Calculated properties

PBEsol on HSE06 geometries predicts that Ca replacing Si in 4H-CSi (4H polytype, charge -1, spin 1/2, on the quasi-cubic site of Si, about Cs symmetry, nucleus: C with 3 Si at 1.84 to 1.86 Å and 1 Ca at 2.23 Å, with the most spin) has a ¹³C Fermi contact term a of 42.1 MHz, an anisotropic ¹³C HFC A_aniso (A∥ = A_iso + 2A_aniso) of 42.3 MHz and a site spin magnetisation (Voronoi-cell integration) of 0.448 electrons. HSE predicts that a substitutional N impurity neighboring a substitutional Si impurity in cubic diamond (C) (charge 0, spin 1/2, about Cs symmetry, nucleus: C with 4 C at 1.53 to 1.55 Å, 2.34 Å from the atom with the most spin, mean of 2 alike) has a ¹³C Fermi contact term a of 38.8 MHz, an anisotropic ¹³C HFC A_aniso (A∥ = A_iso + 2A_aniso) of 3.34 MHz, a site spin magnetisation (Voronoi-cell integration) of 0.032 electrons, a net s-electron spin within the atom's projector augmented-wave sphere of 0.005 electrons and a spin-up minus spin-down p occupation in the atom's PAW sphere of 0.015 electrons.